formula & case & functional & remark & result \\
\hline
low quartz (silicon dioxide) & N in an interstitial position, charge +1, C1 symmetry, local vibrational mode: the only one, mainly a stretch of O-N & HSE06 at r²SCAN's lattice & its lab check passed, but had no case like this & harmonic wavenumber 1742 cm-1 \\
elemental silicon-I & B in an interstitial position, charge -1, C1 but nearly Cs symmetry, local vibrational mode: the 2nd highest of 3, mainly a stretch of Si-B & r2SCAN & - & harmonic wavenumber 576 cm-1; harmonic wavenumber (64-site cell, one k-point) 593 cm-1; harmonic wavenumber (¹⁰B in place of ¹¹B at the defect's B) 595 cm-1 \\